Calculations on ordered PbS₀.₅Se₀.₅ (space group R3̄m) with WC (remark: doubtful: it includes the strain energy of another functional's geometry) yield a structural energy difference relative to the C2/m form of -2.20 meV atom⁻¹.
With revPBE, we obtain for Co₃IrSiGe (space group Pm) (remark: doubtful: it includes the strain energy of another functional's geometry) a formation energy per atom of -0.21 eV atom⁻¹.
Calculations on Hf3In2Ga3 (space group P-6m2) with DFT (LDA) yield a calculated density of 10.55 g/cm³, a mean nearest-neighbor separation of 2.847 angstrom, an a-axis length of 6.198 angstrom, a lattice constant c of 4.611 angstrom and an avg. NN distance at the Hf site (12 neighbors) of 2.990 angstrom.
With DFT-PBE, we obtain for Ni2Ti2As3F3 (space group R3) a mean density of states in a window of roughly ±0.2 eV centred on E_F of 0.699 states/eV per atom.
With mBJ, we obtain for CuAu-ordered Ga2PAs (space group P-4m2) (-0.5% uniaxial strain along [001]) a calculated minimum direct band gap of 2.106 eV. Measurements on GaP0.5As0.5 (alloy, F-43m) find a smallest direct gap of 2.04 eV (polycrystal, 1e+17 carriers per cm³, 300 K, electroreflectance).
Calculations on Cs₃AgO (space group P6₃/mmc) (-2% biaxial strain in the (10-10) plane) with HSE06@PBE yield a calculated minimum direct band gap of 2.576 eV.
Calculations on Ba₃Y₂S₆ (space group I4/mmm) (+3.38% shear strain between [100] and [001]) with PET-MAD-S 1.6+D3(BJ) (machine-learned potential) yield an E_strain of 1.377 meV atom⁻¹ and a σ_shear of 0.429 GPa.
Calculations on MgYAuPb (space group F-43m) (+2% biaxial strain in the (001) plane) with DFT-PBE yield a calculated density of 8.937 g/cm³, a mean nearest-neighbor separation of 3.150 angstrom, a shortest Y–neighbor distance in the first coordination shell of 3.150 angstrom, a longest Y bond length in the first coordination shell of 3.150 angstrom and a strain along the (001) plane normal of -2.184 %.